Calculated properties

1. monoclinic In3Al3SbP5 in No. 8: PBEsol+D3(BJ) (remark: doubtful: it includes the strain energy of another functional's geometry) excess enthalpy over a mechanical mixture of R3m InAlSb2 and R3m InAlP2 9.154 meV atom⁻¹